single iridium adatom at a close-packed step of Ag(100)
functional: transition-state theory on r²SCAN+rVV10
remark: this method missed its lab check on barriers; the adatom is metastable, as it's lower once it enters or rearranges the surface
rate per path of hopping along the step's foot (25 °C): 94 s⁻¹
rate per path of hopping along the step's foot (100 °C): 12000 s⁻¹
rate per path of hopping along the step's foot (250 °C): 3.1e+06 s⁻¹
rate per path of hopping along the step's foot (400 °C): 6.7e+07 s⁻¹

silicon, zinc on a lattice site adjacent to aluminum on a lattice site (Zn_Si–Al_Si), ground-state configuration in each charge state
functional: HSE06
change in formation energy at a hydrostatic volume change of -1.5% (charge -1, Fermi level at the valence band top): 76 meV
change in formation energy at a hydrostatic volume change of +1.5% (charge -1, Fermi level at the valence band top): -82 meV
change in formation energy at -2% biaxial strain in the (001) plane in the most favourable orientation (charge -1, Fermi level at the valence band top): -58 meV
change in formation energy at +2% biaxial strain in the (001) plane in the most favourable orientation (charge -1, Fermi level at the valence band top): -354 meV
change in formation energy at -1% strain under uniaxial stress along [110] in the most favourable orientation (charge -1, Fermi level at the valence band top): -111 meV
change in formation energy at +1% strain under uniaxial stress along [110] in the most favourable orientation (charge -1, Fermi level at the valence band top): -120 meV

cobalt disilicide (Fm-3m, No. 225), rhodium incorporated on the silicon sublattice (Rh_Si), element-rich limits at μi = μi(pure element) or where a vacancy formation energy reaches zero, other compounds neglected
functional: PBEsol on r²SCAN geometries
remark: not checked against measurements
solution energy (Co-rich, Rh from bulk Rh): 0.09 eV
solution energy (Si-rich, Rh from bulk Rh): 0.96 eV

rutile TiO2 (P42/mnm), Mn on Ti's site, charge -2, spin 5/2, about D2h symmetry, nucleus: Mn with 6 O at 2.07 to 2.11 Å, part of the defect and with the most spin
functional: HSE06
remark: transition-metal guests' couplings missed their lab check; the orbital term is left out, and may be large
principal ⁵⁵Mn hyperfine value (smallest in size): -153 MHz
principal ⁵⁵Mn hyperfine value (middle in size): -155 MHz
principal ⁵⁵Mn hyperfine value (largest in size): -156 MHz
core-polarization part of the isotropic ⁵⁵Mn hyperfine coupling: -233 MHz